Calculated properties

With r2SCAN on r2SCAN+rVV10 geometries, we obtain for a C atom (bonded to H, 2 C and Co, and to Ru of the surface) of intact adsorbed CoCp2 on 0.25 ML O(hcp)/Ru(0001)-(2×2) (adsorbed at an areal density of 0.99/nm²) a Bader charge of C (ground state) of -0.18 e, a Bader charge of C (with the core hole, counting its charge) of -1.15 e and an adsorbate's gain of Bader electrons with the core hole (which overstates the charge transfer) of 0.92.

With r2SCAN on r2SCAN+rVV10 geometries, we obtain for a C atom (in C8H19MoN2; bonded to N and 3 C; one of 2 alike) of the adsorbed product of the step O-Mo(NtBu)2(NMe2)* → O-MoH(NtBu)2* + MeN=CH2 (earlier: Mo(NtBu)2(NMe2)2 binds at O-H and loses NMe2 as HNMe2) on α-cristobalite SiO2(101) slab with single (Q3) silanols at a coverage of 4.9 nm⁻² (adsorbed at an areal density of 0.61/nm²) (remark: the product may have lower forms) a Bader charge of C (ground state) of 0.41 e, a Bader charge of C (with the core hole, counting its charge) of -0.69 e, an adsorbate's gain of Bader electrons with the core hole (which overstates the charge transfer) of 0.12 and a range of the initial-state C 1s shifts over the like atoms (highest less lowest) of 0.22 eV.

Calculations on a C atom (bonded to 3 H and Al; one of 2 alike) of intact adsorbed AlHMe2 on RuAl(110) (clean surface) (adsorbed at an areal density of 1.00/nm²) with r2SCAN on r2SCAN+rVV10 geometries (remark: partly dissociated, with a bond stretched by over 18%; at best metastable, as a reacted form is lower) yield a Bader charge of C (ground state) of -0.73 e, a Bader charge of C (with the core hole, counting its charge) of -1.35 e and an adsorbate's gain of Bader electrons with the core hole (which overstates the charge transfer) of 0.36.

Calculations on a C atom (in C5HF6O2, which has no bond to the surface; bonded to 3 F and C; one of 2 alike) of reacted hexafluoroacetylacetone (enol) (split into C5HF6O2 (with no bond to the surface) and H (on N)) on Si3N4 (amorphous, 4.3 NH2 + 4.3 NH per nm²) (adsorbed at an areal density of 0.86/nm²) with r2SCAN on r2SCAN+rVV10 geometries (remark: one small patch, and a learned potential made the glass; the surface is metastable, as it has a lower form; other products may be lower) yield a Bader charge of C (ground state) of 1.80 e, a Bader charge of C (with the core hole, counting its charge) of 0.90 e, an adsorbate's gain of Bader electrons with the core hole (which overstates the charge transfer) of 0.07 and a range of the initial-state C 1s shifts over the like atoms (highest less lowest) of 0.10 eV.

With r2SCAN on r2SCAN+rVV10 geometries, we obtain for a C atom (in CH3N; bonded to 3 H and N) of the adsorbed product of the step NMe2* → NMe* + CH3* (earlier: NMe2 is adsorbed alone) on bare Mo(110) (coverage 0.89 per nm²) (remark: the product may have lower forms) a Bader charge of C (ground state) of 0.36 e, a Bader charge of C (with the core hole, counting its charge) of -0.77 e and an adsorbate's gain of Bader electrons with the core hole (which overstates the charge transfer) of 0.54.

With r2SCAN on r2SCAN+rVV10 geometries, we obtain for a C atom (in a molecule with no bond to the surface; bonded to 3 F and C) of intact adsorbed CF3COOH on amorphous Al2O3 with 7.2 OH per nm² (coverage 0.90 per nm²) (remark: one small patch, and a learned potential made the glass; the surface is metastable, as it has a lower form; at best metastable, as a reacted form is lower) a Bader charge of C (ground state) of 1.85 e, a Bader charge of C (with the core hole, counting its charge) of 0.93 e and an adsorbate's gain of Bader electrons with the core hole (which overstates the charge transfer) of 0.09.

With r2SCAN on r2SCAN+rVV10 geometries, we obtain for a C atom (bonded to H, N and C; one of 2 alike) of intact adsorbed pyridine on am-HfO2 with a surface OH concentration of 6.7 per nm² (adsorbed at an areal density of 0.84/nm²) (remark: one small patch, and a learned potential made the glass) a Bader charge of C (ground state) of 0.53 e, a Bader charge of C (with the core hole, counting its charge) of -0.71 e, an adsorbate's gain of Bader electrons with the core hole (which overstates the charge transfer) of 0.15 and a range of the initial-state C 1s shifts over the like atoms (highest less lowest) of 0.10 eV.

With r2SCAN on r2SCAN+rVV10 geometries, we obtain for a C atom (in CH3; bonded to 3 H, and to Si of the surface; one of 2 alike) of reacted InMe3 (split into CH3In (on Si) and 2 × CH3 (on Si)) on clean Si(100)-p(2×2) with buckled dimers (adsorbed at an areal density of 0.85/nm²) (remark: other products may be lower) a Bader charge of C (ground state) of -0.75 e, a Bader charge of C (with the core hole, counting its charge) of -1.41 e, an adsorbate's gain of Bader electrons with the core hole (which overstates the charge transfer) of 0.23 and a range of the initial-state C 1s shifts over the like atoms (highest less lowest) of 0.16 eV.

With r2SCAN on r2SCAN+rVV10 geometries, we obtain for a C atom (bonded to 2 H and C, and to Zn of the surface) of intact adsorbed GaEt3 on bare non-crystalline InGaZnO4 (adsorbed at an areal density of 0.86/nm²) (remark: one small patch, and a learned potential made the glass; partly dissociated, with a bond stretched by over 18%; at best metastable, as a reacted form is lower) a Bader charge of C (ground state) of -0.36 e, a Bader charge of C (with the core hole, counting its charge) of -1.14 e and an adsorbate's gain of Bader electrons with the core hole (which overstates the charge transfer) of 0.33.

With r2SCAN on r2SCAN+rVV10 geometries, we obtain for a C atom (bonded to H and C, and to Al and 2 Ni of the surface; one of 2 alike) of intact adsorbed C2H2 on NiAl(110) (clean surface) (adsorbed at an areal density of 1.08/nm²) a Bader charge of C (ground state) of -0.75 e, a Bader charge of C (with the core hole, counting its charge) of -1.50 e and an adsorbate's gain of Bader electrons with the core hole (which overstates the charge transfer) of 0.81.

With r2SCAN on r2SCAN+rVV10 geometries, we obtain for a C atom (in C4H12N2Sn; bonded to 3 H and N; one of 4 alike) of reacted Sn(NMe2)4 (split into C4H12N2Sn (on W) and 2 × C2H6N (on W)) on adsorbate-free W(110) (adsorbed at an areal density of 0.88/nm²) (remark: other products may be lower) a Bader charge of C (ground state) of 0.37 e and a range of the initial-state C 1s shifts over the like atoms (highest less lowest) of 0.19 eV.

Calculations on a C atom (bonded to 3 C and Ru; one of 2 alike) of intact adsorbed tricarbonyl(2,3-dimethylbutadiene)ruthenium on TiN(100) (clean surface) (adsorbed at an areal density of 0.86/nm²) with r2SCAN on r2SCAN+rVV10 geometries yield a Bader charge of C (ground state) of -0.06 e.

Calculations on a C atom (in C2H5Zn; bonded to 2 H, C and Zn) of reacted ZnEt2 (split into C2H5Zn (on Co and Si) and C2H5 (on Si)) on uncovered (111) face of CoSi2 with a terminal silicon–cobalt–silicon trilayer (adsorbed at an areal density of 0.91/nm²) with r2SCAN on r2SCAN+rVV10 geometries (remark: other products may be lower) yield a Bader charge of C (ground state) of -0.23 e, a Bader charge of C (with the core hole, counting its charge) of -1.13 e and an adsorbate's gain of Bader electrons with the core hole (which overstates the charge transfer) of 0.56.

With r2SCAN on r2SCAN+rVV10 geometries, we obtain for a C atom (bonded to 3 H and C; C-C 1.50 Å) of intact adsorbed acetylacetone (enol) on adsorbate-free Rh(111) (adsorbed at an areal density of 1.01/nm²) a Bader charge of C (ground state) of 0.00 e, a Bader charge of C (with the core hole, counting its charge) of -1.14 e and an adsorbate's gain of Bader electrons with the core hole (which overstates the charge transfer) of 0.56.